DFT results

WF6 adsorbed on the amorphous SiO2 surface carrying 4.1 OH per square nanometre, coverage 0.69 per nm², reacted: split into WF5 (on O) and F (on Si), 1 W-F bond opened; rev-vdW-DF2//r2SCAN+rVV10 (remark: the same calculation in r2SCAN+rVV10 missed its lab check; one small patch, and a learned potential made the glass; the surface is metastable, as it has a lower form; other products may be lower); reactive adsorption energy from the gas (negative if exothermic) -1.42 eV